Computed values

Calculations on the 12 Zn atoms in amorphous gallium zinc oxide with an atomic Ga:Zn ratio of 5:1 (defect-free, melt-quenched sample 8) with r2SCAN meta-GGA (remark: not checked against measurements; a learned potential made the glass) yield a standard deviation over atoms of the initial-state Zn 1s shift of 0.32 eV, a lowest initial-state Zn 1s binding-energy shift (relative to their mean) of -0.47 eV and a highest initial-state Zn 1s binding-energy shift (relative to their mean) of 0.44 eV.